Computed values

Ag2Br4Pb (C2/m); PET-MAD-S 1.6 (machine-learned potential); ΔEf -0.81 eV/atom